crystal  symmetry  case  theory  Mo–O nearest-neighbour bond length for charge -1 [angstrom]  Mo–O nearest-neighbour bond length for charge -2 [angstrom]
monoclinic HfO2  P21/c  interstitial Mo  HSE06  2.12  2.16